Computed values

Q: What does DFT-r2SCAN give for HgSr3 (Cmcm)?
A: The crystallographic density Dx is 4.31 g/cm^3 and the atomisation energy per atom is 1.76 eV/atom.

Q: What does r2SCAN+rVV10 give for ordered K0.5Li0.5BeF3 (P3)?
A: The crystallographic density Dx is 1.80 g/cm^3 and the atomisation energy per atom is 4.91 eV/atom.

Q: What does vdW-DF3-opt2 give for PbAsTe (P-3m1)?
A: The crystallographic density Dx is 7.50 g/cm^3, the E_compound − E_competing phases is 173 meV per atom and the DOS at the Fermi level is 0.13 per eV per atom.

Task: estimate the DFT-r2SCAN result for TaH2 (Fm-3m).
Answer: crystallographic density Dx 13.25 g/cm^3, atomisation energy per atom 4.30 eV/atom and DOS at the Fermi level 0.35 per eV per atom